rev-vdW-DF2 run on single Cl adatom on clean GaN(101̄0) (remark: the same calculation in r2SCAN+rVV10 missed its lab check on barriers) finished: surface migration energy by the hopping mechanism, second easiest direction = 1.331 eV